yttrium orthoaluminate (#26) by r²SCAN -> mean Bader charge on yttrium atoms 2.23 e, mean Bader charge on aluminum atoms 2.58 e, mean Bader charge on oxygen atoms -1.60 e
Cd₂LiNaCl₆ (#146) by HSE -> computed Eg (direct) 4.49 eV, computed band gap including spin-orbit coupling 4.47 eV
VAlMg₃₀O₃₂ (#123) by r2SCAN+U shifted to the HSE06 gap -> RI (long-wavelength limit) 1.98, high-frequency dielectric constant 3.94, index of refraction n for 589 nm light 1.65, long-wavelength birefringence 0.165, birefringence Δn at 589 nm 0.038, direct optical absorption onset E_onset at 1 μm⁻¹ 0.87 eV
NiPtZn3Sn2 (P63/mmc) by r²SCAN -> density of states at the Fermi energy including spin-orbit interaction 0.26 per eV per atom
Co(H₂PO₂)Cl·H₂O (#61) by r2SCAN+U+rVV10 shifted to the HSE06 gap -> direct optical absorption onset E_onset at 1 μm⁻¹ 4.85 eV, computed offset of the absorption onset above the band gap 0.03 eV, direct optical absorption onset E_onset at 10 μm⁻¹ 6.90 eV, α_direct at λ = 589 nm 0.00 per μm, ideal solar conversion efficiency of a 0.5 micron thick PV cell without phonon-assisted absorption 0.0 %
Hf₃PbNa₂O₈ (#160) by r²SCAN -> formation energy -2.94 eV/atom
Mn₂K₃RbF₁₂ (#115) by r2SCAN+U -> effective hole mass parallel to the ab plane 9.4 m0
Mn2P2O7 (P21/c) by r2SCAN+U -> mean Bader charge on manganese atoms 1.62 e, mean Bader charge on phosphorus atoms 3.90 e, mean Bader charge on oxygen atoms -1.58 e
K₃PO₃S (#161) by r²SCAN -> convex hull distance ΔE_hull 12 meV per atom, cohesive energy 4.29 eV/atom, calculated density 2.33 g/cm^3
C₁₆H₂₀Mo₆N₆O₂₂Zn (#2) by r2SCAN+rVV10 -> stiffness coefficient c24 -21.3 GPa, stiffness coefficient c25 8.9 GPa, stiffness coefficient c26 -10.8 GPa, stiffness coefficient c34 -20.2 GPa, stiffness coefficient c35 2.3 GPa, stiffness coefficient c36 -8.9 GPa
NpRb₂CsO₅ (#71) by HSE -> computed Eg (direct) 3.13 eV, computed band gap including spin-orbit coupling 2.55 eV, computed smallest direct gap including spin–orbit coupling (SOC) 2.70 eV
C₃₀H₂₆Co₃O₁₆ (#2) by r2SCAN+rVV10 -> electron effective mass m* along a direction tilted 3° from the reciprocal axis a* 12 m0, electron effective mass along a direction 11° from [011] 19 m0, electron effective mass along a direction 2° from [011̄] 36 m0